Formula & Space group & System & Theory & Remark & Result \\
\hline
gaseous Zr(NCO)(OMe)3 & - & name: (isocyanato)trimethoxozirconium & binary-encounter-Bethe (BEB) theory on G0W0 levels//ωB97X-D3(BJ) & not checked against measurements & total electron ionization cross section at 12 eV 0.720 Å²; total electron ionization cross section at 15 eV 2.65 Å²; total electron ionization cross section at 20 eV 7.49 Å²; total electron ionization cross section at 30 eV 14.8 Å²; total electron ionization cross section at 50 eV 21.5 Å²; total electron ionization cross section at 70 eV 23.4 Å² \\
cubic BAs & - & copper incorporated on the boron sublattice, net spin 2 μB at charge 0 and 1 μB at charge -1 & HSE & the spin is unsure; such energies were too low in their lab check & classical (Franck-Condon) emission energy for radiative electron capture at charge 0 1.28 eV; vertical optical ionization energy, electron to the conduction band, initial charge state -1 1.49 eV; E$_{em}$ for hole capture at q = -1 (vertical, if radiative) 0.33 eV; vertical hole photoionization energy of the defect in charge state 0 0.54 eV \\
bare Pd(111) surface & - & Si atom (in C6H18N3Si; bonded to 3 N, and to 2 Pd of the surface) of reacted SiH(NMe2)3 (split into C6H18N3Si (on Pd) and H (on Pd)), areal coverage of 0.95 per square nanometer & PBEsol ΔSCF on r²SCAN+rVV10 geometries & not checked against measurements; other products may be lower & core-level Si 2p3/2 binding-energy shift (relative to Si bonded to H and 3 N in gaseous SiH(NMe2)3, after adding the adsorbate-free surface's work function) 0.13 eV \\
beta-Ga2O3 & C2/m & Cl on O's site next to Zn on Ga's site, charge +1, spin 1/2, on the Ga site with 4 O at a mean 1.84 Å and the O site with 3 Ga at a mean 1.91 Å, about C1 symmetry & DD-PBE0 on HSE06 geometries & - & total spin population on the Cl atoms 0.00 electrons; total spin population on the Ga atoms -0.02 electrons; total spin population on the O atoms 1.02 electrons; total spin population on the Zn atoms 0.00 electrons \\
4H-SiC & P63mc & Mg on Si's site next to vanadium (V, which isn't a vacancy) on Si's site, 4H polytype, charge +1, spin 1, on the hexagonal site of Si and the quasi-cubic site of Si, about Cs symmetry, nucleus: Si with 4 C at 1.86 to 1.89 Å, 1.86 Å from the atom with the most spin, mean of 2 alike & PBEsol on HSE06 geometries & the isotropic part lacks core polarization & ²⁹Si a$_{iso}$ 6.86 MHz; axial spin-dipolar term b of the ²⁹Si A-tensor (A∥ = a$_{iso}$ + 2b) -0.57 MHz \\
reaction HCOOH* → COOH* + H* on Ru(10-15) precovered with 0.6 p-cymene per nm² & - & 1.69 nm² cell, cymene: p-cymene & harmonic transition-state theory on rev-vdW-DF2 & this method missed its lab check on clean surfaces' barriers; an adsorbed state may be short-lived; the search may have missed a lower arrangement of the layer & log10 k$_{fwd}$ (s⁻¹) at 200 °C 9.9; log10 k$_{fwd}$ (s⁻¹) at 300 °C 10.5; log10 k$_{fwd}$ (s⁻¹) at 400 °C 11.0 \\
one fluorine atom introduced into the amorphous Ta$_{50}$N$_{32}$O$_{18}$ structure & - & in one cell, at the most stable site, with nearby atoms Ta 2.09, Ta 2.12, Ta 2.23, O 2.40 Å away, without zero-point energy & RPBE on rescaled r²SCAN geometries & not checked against measurements; a learned potential made the glass & solution energy per atom at the most stable site relative to F$_{2}$ gas -3.36 eV \\
HZO (HfZrO$_{4}$) & Pc & $\mathrm{Rh_{Hf}}$ center, overall spin moment 0 μB when the defect charge is -3, 1 μB when it is -4, metastable arrangement when it is -3 & r²SCAN & it has rearranged away from the named sites; one charge is never the lowest (negative U); from an extrapolated curve; such values missed their lab check & ΔE$_{rel}$ at q = -4, initial geometry q = -3 1.29 eV; Huang–Rhys factor S for relaxation in charge state -4 from the geometry of charge state -3 50 \\
WSi2 & I4/mmm & Nb on W's site, rich limits set by the pure elements or spontaneous vacancies, ignoring other compounds & optB86b-vdW on r²SCAN geometries & not checked against measurements; may not be converged with the cell's size & dissolution energy of Nb from bulk Nb (W-rich) -0.52 eV; dissolution energy of Nb from bulk Nb (Si-rich) -1.45 eV \\
TiSi2 & P6222 & C40 structure, in shear on (0001) along [01-10], other stresses relaxed & r²SCAN & - & lowest Christoffel eigenvalue ρv² over all propagation directions at 23.5% shear strain 9.4 GPa \\
reaction H$_{2}$* → 2 H* on Al/Ni-terminated NiAl(110) precovered with 7.5 I per nm² & - & lateral cell area: 0.94 nm² & harmonic transition-state theory on optB88-vdW//rev-vdW-DF2 & the same calculation in rev-vdW-DF2 missed its lab check on clean surfaces' barriers; getting through the layer probably has a higher barrier & log10 k$_{fwd}$ (s⁻¹) at 200 °C 3.7; log10 k$_{fwd}$ (s⁻¹) at 300 °C 4.8; log10 k$_{fwd}$ (s⁻¹) at 400 °C 5.5; log10 of the reverse rate constant in s⁻¹ at 300 °C, per site at unit coverages 9.5; log10(s$_{r}$) at 300 °C, with s$_{r}$ the reactive sticking coefficient without blocking by the layer -7.0 \\
P21/c Hf$_{0.5}$Zr$_{0.5}$O$_{2}$ co-doped with 6.25% Y on the cation sublattice and 3.12% Cl on the anion sublattice & - & 0 GPa, Hf$_{15}$Zr$_{15}$Y$_{2}$O$_{62}$Cl$_{2}$ quasirandom supercell, single configuration & LDA & - & tr(ε^S)/3 (static, relative) 18.7; lowest principal low-frequency permittivity at constant strain, electronic plus ionic 15.8; intermediate principal component of the static permittivity tensor (clamped) 19.6; largest principal static dielectric constant at fixed strain 20.9 \\
β-Si$_{3}$N$_{4}$(0001) with 6.0 NH$_{2}$/nm² and 6.0 NH/nm² & - & band of the rock of NH2 bonded to Si (mixed with the Si-N stretch of NH2 bonded to Si; motion of the slab's own bonds; the lower in wavenumber of 2 such; one mode per cell) at the reacting site after the step N-H* + N-Hf(NH2)3* → (N)2Hf(NH2)2* + NH3 (earlier: HfCl4 binds at N-H and loses Cl as HCl, then NH3 replaces the grafted group's Cl with NH2, releasing HCl (three times)), A$_{cell}$ = 1.5 nm² & rev-vdW-DF2 & such values missed their lab check in r2SCAN+rVV10; the product may have lower forms; less sure, as it couples to atoms that were held & ω$_{harm}$ 867 cm^-1 \\
Ti2CN & I41/amd & F trapped at a vacancy of Ti, F next to 5 Ti and 1 C, host C displaced off the lattice sites, including the vacancy's formation, F taken from F2 gas, removed Ti referred to the pure element & r²SCAN & not checked against measurements & E$_{sol}$ (no ZPE) 2.72 eV; solution energy E$_{sol}$ including zero-point energy 2.74 eV \\
boron nitride (BN) & F-43m & ($\mathrm{V_{N}}$ + $\mathrm{Si_{B}}$) complex, charge +1, spin 1/2, about Cs symmetry, nucleus: B with 4 N at 1.54 to 1.57 Å, 2.54 Å from the atom with the most spin, mean of 2 alike & HSE & - & C$_{Q}$(¹¹B) -0.27 MHz; asymmetry of the EFG tensor 0.42; integrated spin magnetization in the atom's Voronoi volume 0.004 electrons; l = 0 projected spin population in the atom's PAW sphere 0.001 electrons; spin-up minus spin-down p occupation in the atom's PAW sphere 0.001 electrons \\
(10-14) surface of MnCl$_{2}$ & - & reaction Mn* + 2 Cl* + 2 CH3SH(g) → Mn vacancy + Mn(SCH3)2(g) + 2 HCl(g) at a top Mn atom (originally bonded to 5 Cl), A = 1.58 nm² per surface cell & rev-vdW-DF2//r²SCAN+rVV10 & r2SCAN+rVV10 missed its lab check on which materials etch & overall reaction energy per atom removed 3.64 eV \\
Ga-Zn-O in the amorphous phase (Ga:Zn at. ratio 1:1) & - & O atom (bonded to 2 Ga and 1 Zn; 3.37 Å from the defect) at an O vacancy holding one H (charge +1; as H on metal; the missing O was bonded to 1 Ga and 3 Zn; nearest metals Zn at 1.9 Å, Zn at 1.9 Å, Ga at 2.0 Å, Zn at 2.4 Å and Zn at 3.7 Å) & LAK on r²SCAN geometries & such values missed their lab check; a learned potential made the glass & oxygen-17 quadrupolar coupling C_Q 4.62 MHz \\
alpha-alumina & - & ($\mathrm{V_{O}}$ + $\mathrm{C_{Al}}$) complex, total magnetic moment 1 μB for q = +2 and 0 μB for q = +1 & HISS + one-dimensional multiphonon theory with HSE06 coupling & one charge is never the lowest (negative U); a lower electronic state was found; one vibration describes it poorly; such values missed their lab check badly, and real capture can be far faster & hole capture cross section by direct multiphonon emission at room temperature for the defect in charge state +1 1.1e-19 cm² \\
silylation channel of the gas-phase MoBr$_{4}$ + SiH$_{2}$Cl$_{2}$ reaction leading to Mo(SiHCl$_{2}$)Br$_{3}$ + HBr & - & - & PBE0-D3(BJ)//ωB97X-D3(BJ) & not checked against measurements & 298 K reaction enthalpy 78.4 kJ mol⁻¹ \\
pristine GaP(110) surface & - & etch step *PH + HCl(g) → Cl (on 1 Ga) + *PH-H (HCl splitting its H-Cl bond; once the site has reacted with 1 HCl), A = 1.25 nm² per surface cell & r²SCAN+rVV10 & - & length of the newly formed P-H bond in the product 1.41 Å \\
an extra H atom in amorphous Ta4N & - & in one cell, at the highest saddle of the easiest endless path, with nearby atoms Ta 1.79, Ta 1.92, Ta 1.98, N 2.04 Å away, without zero-point energy & RPBE on rescaled r²SCAN geometries & not checked against measurements; for H in metallic glasses such barriers are mostly above the measured ones; a learned potential made the glass & permeation activation energy E$_{P}$ per atom with respect to H$_{2}$ gas 0.29 eV; diffusion barrier 0.69 eV \\
gas-phase ligand exchange between Ta(CH$_{3}$)$_{3}$Cl$_{2}$ and GeH$_{4}$ to form TaH(CH$_{3}$)$_{3}$Cl and GeH$_{3}$Cl & - & - & ωB97M-V//ωB97X-D3(BJ) & not checked against measurements & 298 K activation enthalpy for the singlet channel measured from the separated-reactant asymptote 130.0 kJ mol⁻¹ \\
the aqueous oxidation of the Ge-Ge bond of GeH(OH)2-GeH3 (a cluster model of germanium) by H2O2 with HCl & - & 3 further explicit waters, etchant at 1 mol/L, its parts already together, multistep oxidation & r²SCAN-D4/SMD//B3LYP-D4 & this method missed its lab check; the change with temperature is unreliable; B3LYP-D4 and ωB97M-V disagree, so the saddle may be misplaced; ωB97M-V's barriers for Ge and SiGe are far above those from measured etch rates & per-bond log10 TST rate (rate in s⁻¹) for 1 M preassociated etchant at T = 80 °C 0.5 \\
Si$_{0.5}$Ge$_{0.5}$(100)-(2 × 1) with singly H-capped dimer atoms and 3.3 × 10¹⁴ cm⁻² of added O & - & recoil ejection of SiH from the surface, outward normal recoil of the whole SiH group, 1 Si-Ge and 2 Si-O bonds to the surface, Si 1.36 Å below the highest atom, 1.22 nm² cell at 0 K & r²SCAN+rVV10 on r²SCAN geometries & not checked against measurements & energy cost of removing a neutral SiH group with both fragment and surface held rigid 11.06 eV \\